First-principles data

According to r2SCAN+rVV10, the RbLiZnS$_2$(001) surface (I-4m2, tetragonal) has a surface energy of 0.45 J/m2.
At the G0W0@r2SCAN level, Ga$_2$SiTe (I-42d, tetragonal) shows an electrons' onset of fast impact ionisation by G0W0 of 4.48 eV, a calculated band gap by G0W0, as the ionisation rates use it of 1.59 eV, a holes' onset of fast impact ionisation by G0W0 of 4.2 eV and a lifetime of electrons 15 eV above the conduction bottom by G0W0 of 0.45 fs.
According to r2SCAN+U, Rb$_4$Fe$_2$O$_5$ (C2/c, monoclinic) has a formation energy of -1.66 eV/atom.
According to r2SCAN meta-GGA, Sr$_2$N (strontium subnitride) (R-3m, rhombohedral) has a formation energy of -0.68 eV/atom.
According to r2SCAN meta-GGA, Na$_3$Zn$_2$SbO$_6$ (C2/m, monoclinic) has a lattice thermal conductivity in its best direction at 300 K by the Boltzmann equation in r2SCAN of 5.72 W/(m K).
According to r2SCAN meta-GGA, Zr$_2$PtAl$_3$ (P6$_3$/mmc, hexagonal) has a density of 7.39 g/cm³, an energy above competing phases of -20 meV/atom, a cohesive energy of 5.53 eV/atom and a states at Fermi level of 0.56 per eV per atom.
At the r2SCAN meta-GGA level, NaGeIO$_6$ (P312, trigonal) shows a bulk modulus of 72 GPa.
At the r2SCAN meta-GGA level, Ni$_2$Zn$_3$Si (Fd-3m, cubic) shows a shear modulus of 72 GPa and a Young's modulus of 186 GPa.
According to Boltzmann equation in the hybrid HSE06, Sr$_4$ZrO$_6$ (R-3c, rhombohedral) has a share of the lattice thermal conductivity that is tunnelling between modes at 300 K by the Boltzmann equation in HSE06 of 21.06 %, a ratio of the lattice thermal conductivity in HSE06 at 300 K in the best direction to that in the worst of 1.77, a lattice thermal conductivity in HSE06 at 300 K in the worst direction of 2.04 W/(m K), a mean width of the phonons, as a share of their frequency, in HSE06 at 300 K of 3.3 % and a mean lattice thermal conductivity at 300 K by the Boltzmann equation in HSE06 of 2.57 W/(m K).
At the r2SCAN meta-GGA level, Sr$_7$Pd$_5$ (C2/m, monoclinic) shows a net magnetic moment of 0.00 μB/atom.
At the linear response in PBEsol level, Ni3Sn7 (Im-3m) shows an electron-phonon coupling λ of 0.645.
At the r2SCAN meta-GGA level, ZrNb$_3$C$_4$ (I4/mmm, tetragonal) shows a shear modulus of 206 GPa and a Young's modulus of 499 GPa.